Computed values

a-SiO2 with an OH site density of 4.1 sites/nm², reaction O-[C5H15N2Si]* + Ru(EtCp)2 → O-Ru(EtCp)* + [C5H15N2Si]EtCp (Ru(EtCp)2 = bis(ethylcyclopentadienyl)ruthenium) at a full inhibitor layer of tris(dimethylamino)(methyl)silane (bound by SiMe(NMe2)3 + H* → SiC5H15N2* + C2H7N; 1.4 per nm²), 1.45 nm² cell by HSE06-D3(BJ)//r2SCAN+rVV10 (remark: not checked against measurements; from a constrained structure, not a true saddle; one patch of a glass that a learned potential made; the slab has a lower form) => transition-state energy (relative to the separated reactants) 4.18 eV, activation barrier (from the adsorbed state) 5.14 eV